Computed values

| formula | space group | system | method | remark | result |
|---|---|---|---|---|---|
| ordered Sn0.125Si0.875 | P3m1, no. 156 | biaxial ε∥ = +1.2%, (0001) plane | PET-MAD-S 1.6 (machine-learned potential) | - | energy difference ΔE with respect to the unstrained lattice 3.462 meV per atom; avg. in-plane stress (+ = tension) 2.085 GPa |
| InHg2AgSe4 | I-42m, no. 121 | biaxial ε∥ = -3%, (001) plane | DFT-PBEsol | - | energy difference ΔE with respect to the unstrained lattice 6.371 meV per atom; avg. in-plane stress (+ = tension) -1.245 GPa |
| InBSb2 | P-4m2, no. 115 | +2% [100] uniaxial strain, lateral dimensions fixed | PET-OMat-S (machine-learned potential) | - | energy difference ΔE with respect to the unstrained lattice 2.602 meV per atom; uniaxial tensile stress (negative in compression) 1.613 GPa |
| 1T-HfSe2 | - | under uniaxial strain of +1.6% in the [1-100] direction | r2SCAN+rVV10 | - | energy difference ΔE with respect to the unstrained lattice 2.309 meV per atom; uniaxial tensile stress (negative in compression) 1.884 GPa |
| CaS | P63/mmc, no. 194 | under uniaxial strain of +1% in the [11-20] direction | BEEF-vdW | - | energy difference ΔE with respect to the unstrained lattice 0.580 meV per atom; uniaxial tensile stress (negative in compression) 0.843 GPa |
| Zn3MgSe3Te | P3m1, no. 156 | biaxial ε∥ = -1%, (11-20) plane | PET-OMAD-S (machine-learned potential) | - | energy difference ΔE with respect to the unstrained lattice 1.389 meV per atom; avg. in-plane stress (+ = tension) -0.889 GPa |
| HfSiO4 | I41/amd, no. 141 | +3% [110]/[001] shear strain | DFT-PBEsol | - | energy difference ΔE with respect to the unstrained lattice 3.351 meV per atom; τ_shear 3.369 GPa |
| Zn3HgS3Te | R3m, no. 160 | under uniaxial strain of -1.6% in the [1-100] direction | DFT-r2SCAN | doubtful: the cells may differ in a second way, such as a distortion that only some of them made, so their differences needn't come from the stated change | energy difference ΔE with respect to the unstrained lattice 0.141 meV per atom; uniaxial tensile stress (negative in compression) -0.540 GPa |